[r2SCAN meta-GGA] Ba3O5Si (I4/mcm, No. 140): ρ = 5.75 g/cm³, energy above the convex hull of competing phases = -5 meV atom⁻¹, cohesive energy = 5.93 eV atom⁻¹
[r2SCAN+U] Cu3O6V (Cmc21, No. 36): ρ = 4.47 g/cm³, energy above the convex hull of competing phases = 87 meV atom⁻¹
[r2SCAN meta-GGA] WC-type NV: ρ = 6.35 g/cm³, energy above the convex hull of competing phases = -187 meV atom⁻¹, cohesive energy = 6.07 eV atom⁻¹, density of states at the Fermi energy = 0.10 per eV per atom [experimental value: NV (NaCl type, Fm-3m): cohesive energy 6.34 eV per atom; NV (cubic, Fm-3m): density 6.11 g/cm³]
[r2SCAN meta-GGA] MoSc (P4/nmm, No. 129): ρ = 5.99 g/cm³, energy above the convex hull of competing phases = 19 meV atom⁻¹, cohesive energy = 4.81 eV atom⁻¹, density of states at the Fermi energy = 0.68 per eV per atom
[r2SCAN meta-GGA] BeSe2Zn (I-42d, No. 122): ρ = 4.87 g/cm³, energy above the convex hull of competing phases = 10 meV atom⁻¹, cohesive energy = 3.47 eV atom⁻¹
[r2SCAN+rVV10] SiTe4Y5 (I4/m, No. 87): ρ = 5.76 g/cm³, energy above the convex hull of competing phases = 17 meV atom⁻¹, cohesive energy = 5.15 eV atom⁻¹, density of states at the Fermi energy = 0.48 per eV per atom
[r2SCAN meta-GGA] AgIn2Sc (P4/mmm, No. 123): ρ = 7.56 g/cm³, energy above the convex hull of competing phases = 29 meV atom⁻¹, cohesive energy = 3.28 eV atom⁻¹, density of states at the Fermi energy = 0.56 per eV per atom
[r2SCAN meta-GGA] O6RaSb2 (Cmcm, No. 63): ρ = 7.57 g/cm³, energy above the convex hull of competing phases = 51 meV atom⁻¹, cohesive energy = 4.62 eV atom⁻¹
[r2SCAN meta-GGA] Fe3Si2Zr (C2/m, No. 12): ρ = 6.36 g/cm³, energy above the convex hull of competing phases = 28 meV atom⁻¹, cohesive energy = 5.29 eV atom⁻¹, density of states at the Fermi energy = 0.40 per eV per atom
[rev-vdW-DF2] Cs2ZrCl4F2 (C2/m): ρ = 3.38 g/cm³, energy above the convex hull of competing phases = 24 meV atom⁻¹
[r2SCAN meta-GGA] O3SbZn (R3, No. 146): ρ = 6.58 g/cm³, energy above the convex hull of competing phases = 174 meV atom⁻¹, cohesive energy = 3.90 eV atom⁻¹
[r2SCAN+rVV10] RbSb2Se4 (P-1, No. 2): ρ = 5.12 g/cm³, energy above the convex hull of competing phases = -15 meV atom⁻¹, cohesive energy = 3.05 eV atom⁻¹
[r2SCAN meta-GGA] Sc2TaOs3 (Cmmm): ρ = 14.34 g/cm³, energy above the convex hull of competing phases = 7 meV atom⁻¹, cohesive energy = 7.28 eV atom⁻¹, density of states at the Fermi energy = 0.36 per eV per atom
[r2SCAN meta-GGA] As4Pt4Sr3 (Immm, No. 71): ρ = 9.32 g/cm³, energy above the convex hull of competing phases = 67 meV atom⁻¹, cohesive energy = 4.58 eV atom⁻¹, density of states at the Fermi energy = 0.46 per eV per atom
[r2SCAN meta-GGA] corundum-type In2O3: ρ = 7.23 g/cm³, energy above the convex hull of competing phases = 21 meV atom⁻¹, cohesive energy = 4.49 eV atom⁻¹ [experimental value: density 7.3115 g/cm³ (α, corundum); In2O3 (Ia-3): cohesive energy 4.49 eV per atom]
[r2SCAN meta-GGA] Ca3Zn2Ge3 (Cmcm): ρ = 4.25 g/cm³, energy above the convex hull of competing phases = 58 meV atom⁻¹, cohesive energy = 3.20 eV atom⁻¹, density of states at the Fermi energy = 0.27 per eV per atom
[r2SCAN meta-GGA] ScB3O6 (Ibam): ρ = 3.23 g/cm³, energy above the convex hull of competing phases = 67 meV atom⁻¹, cohesive energy = 6.82 eV atom⁻¹
[r2SCAN meta-GGA] AsBePSn (Cc, No. 9): ρ = 4.61 g/cm³, energy above the convex hull of competing phases = 5 meV atom⁻¹, cohesive energy = 3.60 eV atom⁻¹
[r2SCAN+rVV10] MgAl2S4 (R-3m): ρ = 2.39 g/cm³, energy above the convex hull of competing phases = 38 meV atom⁻¹, cohesive energy = 4.46 eV atom⁻¹
[r2SCAN+U] BO9V5 (Cmc21, No. 36): ρ = 3.50 g/cm³, energy above the convex hull of competing phases = 83 meV atom⁻¹
[r2SCAN meta-GGA] P2SU3 (P-3m1, No. 164): ρ = 9.82 g/cm³, energy above the convex hull of competing phases = 5 meV atom⁻¹, cohesive energy = 5.85 eV atom⁻¹, density of states at the Fermi energy = 0.47 per eV per atom
[rev-vdW-DF2] Pb4Sb3 (R-3m): ρ = 8.58 g/cm³, density of states at the Fermi energy = 0.40 per eV per atom
[r2SCAN+rVV10] Ba2N8Si5 (Pmn21, No. 31): ρ = 4.66 g/cm³, energy above the convex hull of competing phases = -24 meV atom⁻¹, cohesive energy = 5.91 eV atom⁻¹
[r2SCAN meta-GGA] C4Ca3Rh (C2/m, No. 12): ρ = 3.51 g/cm³, energy above the convex hull of competing phases = 24 meV atom⁻¹, cohesive energy = 5.56 eV atom⁻¹, density of states at the Fermi energy = 0.20 per eV per atom